Calculated properties

Calculations on a neutral B interstitial in TaNbW4Mo2 [P-4m2] (32-atom cell) with r²SCAN yield a density of states within about 0.4 eV of the Fermi level of 0.426 states/eV per atom.
With r²SCAN, we obtain for substitutional H on the O site (next to 2 Nb and 1 V) in NbO4V [P-42_1m, No. 113] (12.5% H) a lattice constant a of 4.713 Å, a lattice constant c of 6.056 Å, a mean distance from the doped site to its 3 nearest neighbours of 2.132 Å and a change in volume per atom of 1.773 %.
With GGA-PBEsol, we obtain for HfTa5Mo6 [Immm] an elastic Debye temperature of 296.1 K.
Calculations on a neutral Ba vacancy defect in BaCoO6SrW [F-43m, No. 216] (40-atom cell) with DFT-LDA (remark: not the ground state) yield a density of states within about 0.4 eV of the Fermi level of 0.387 states/eV per atom, a spin polarisation near the Fermi level of -75.80 %, a net spin moment of the cell of 13.97 μB and a largest spin moment on one atom of 2.712 μB.
Calculations on Ga3NiRu2Zr3 [P-62m, No. 189] with HSE yield a density of states within about 0.2 eV of the Fermi level of 0.535 states/eV per atom.
Calculations on Au4Cu2Zn3 [C2/m, No. 12] with r²SCAN yield a density of states within about 0.4 eV of the Fermi level of 0.262 states/eV per atom, a shear modulus (Hill average) of 27.34 GPa, a Young's modulus (Hill average) of 76.93 GPa, a Poisson's ratio (Hill average) of 0.407, a longitudinal speed of sound in a polycrystal of 3.571 km/s and a transverse speed of sound in a polycrystal of 1.415 km/s.
With MS1, we obtain for As2HfNi2 [P-3m1, No. 164] a density of states within about 0.2 eV of the Fermi level of 0.533 states/eV per atom.
With rMS-RPBEl, we obtain for a neutral Cu vacancy defect in a sheet of CuF3 (32-atom cell) an electron affinity of 8.6 eV.
With HISS, we obtain for a (010) slab of BrF3RbSb [P-1, No. 2] (13.6 Å film) a calculated smallest direct gap of 5.386 eV.
Calculations on substitutional Au on the Co site in CoLa [R-3m, No. 166] (1 in 14) with HSE12 (remark: doubtful: the cells may differ in a second way, such as a distortion that only some of them made, so their differences needn't come from the stated change) yield a density of states within about 0.4 eV of the Fermi level of 0.625 states/eV per atom.
With r²SCAN+D3(BJ)-ATM, we obtain for a two-dimensional crystal of HfS3Se3Sn2 [R3, No. 146] (2 layers) a cleavage energy of 0.2 J/m².
With GGA-PBEsol, we obtain for substitutional Re on the Mn site in Fe2MnNi5 [C2/m, No. 12] (1 in 4) a density of states within about 0.4 eV of the Fermi level of 1.087 states/eV per atom, a spin polarisation near the Fermi level of -20.58 %, a net spin moment of the cell of 38.75 μB and a largest spin moment on one atom of 2.679 μB.
With r²SCAN, we obtain for a neutral Ca vacancy defect in CaINSr [P6_3mc, No. 186] (32-atom cell) a net spin moment of the cell of 2 μB and a largest spin moment on one atom of 0.614 μB.
Calculations on a (100) slab of CdHgSSe [Pmn2_1, No. 31] (10.6 Å film) with BEEF-vdW yield an electron affinity of 4.9 eV.
Calculations on substitutional Ga on the Si site in AlSc2Si2 [C2/m, No. 12] (1 in 12) with r²SCAN+rVV10+SOC (remark: doubtful: it includes the strain energy of another functional's geometry) yield a substitution energy of 0.5 eV.
Calculations on substitutional As on the O site (site 2 of 2) in O4PdS [C2/c, No. 15] (1 in 32) with HSE yield a calculated widest gap near the Fermi level of 2.010 eV, a calculated gap between filled and empty levels of 2.010 eV, a net spin moment of the cell of 1 μB and a largest spin moment on one atom of 0.402 μB.
With GGA-PBEsol, we obtain for a (110) slab of Mo13V2 [P-1, No. 2] (8.3 Å film) a density of states within about 0.2 eV of the Fermi level of 0.887 states/eV per atom.
With r²SCAN, we obtain for a (100) slab of NiSiV [Pnma, No. 62] (11.8 Å film) a work function of 4.9 eV.
Calculations on CaFe2Ni3 [P6/mmm, No. 191] with BEEF-vdW yield a density of states within about 0.4 eV of the Fermi level of 0.813 states/eV per atom, a spin polarisation near the Fermi level of -63.96 % and a largest spin moment on one atom of 2.746 μB.
Calculations on a neutral Hf vacancy defect (next to 3 Se and 3 Te) in a sheet of HfSeTe (27-atom cell) with HSE (remark: doubtful) yield a work function of 5.6 eV.
Calculations on a neutral Mo vacancy defect in Mo2RhV3 [P4/mmm, No. 123] (24-atom cell, from the pure elements) with r²SCAN (remark: doubtful) yield a formation energy of 3.2 eV.
With GGA-PBEsol, we obtain for Ag8CdGa6InSr4 [I-42m, No. 121] a formation energy of -0.3 eV per atom.
With r²SCAN, we obtain for Sn substituting for W in WO3 [P-421m] (1 in 8) (remark: doubtful: the moment doesn't fit the electron count, so bands are partly filled on this k-mesh) a net spin moment of the cell of 1.111 μB and a largest spin moment on one atom of 0.129 μB.
Calculations on a (010) slab of Fe4MnNi [Amm2, No. 38] (7.1 Å film) with r²SCAN (remark: doubtful) yield a surface energy of 2.3 J/m².
Calculations on Mg substituting for Ni in delta-Al3Ni2 [P-3m1] (1 in 12) with GGA-PBEsol yield a density of states within about 0.4 eV of the Fermi level of 0.268 states/eV per atom.
Calculations on substitutional Ga on the Sn site (next to 3 In, 4 Ni and 2 Rh) in In3Ni5RhSn3 [Pmm2, No. 25] (1 in 6) with HSE yield a substitution energy of -0.1 eV.
Calculations on substitutional Pd on the Ni site (site 2 of 3) in Fe3Ni5 [Cmmm, No. 65] (1 in 20) with r²SCAN yield a density of states within about 0.4 eV of the Fermi level of 0.632 states/eV per atom, a spin polarisation near the Fermi level of -58.44 %, a net spin moment of the cell of 48.59 μB and a largest spin moment on one atom of 3.051 μB.
Calculations on substitutional Br on the S site (site 3 of 4) in Hf3NbS8 [P-3m1, No. 164] (1 in 24) with r²SCAN+D3(BJ) yield a lattice constant a of 3.567 Å, a lattice constant c of 23.63 Å, a mean distance from the doped site to its 3 nearest neighbours of 2.779 Å and a change in volume per atom of 0.461 %.
Calculations on a (11-20) slab of AuNSr2 [R-3m, No. 166] (7.6 Å film) with HSE yield an ionization potential of 3.0 eV.
Calculations on A15 GaNb3 with LAK (remark: doubtful: it includes the strain energy of another functional's geometry) yield a formation energy of -0.2 eV per atom.
With GGA-PBEsol, we obtain for substitutional Ir on the Ru site in 6H-perovskite Ba3NaO9Ru2 (1 in 4) (remark: not the ground state; doubtful) a net spin moment of the cell of 5 μB and a largest spin moment on one atom of 1.208 μB.
Calculations on Sc7InN8 [P4/mmm] with r²SCAN yield a formation energy of -1.9 eV per atom.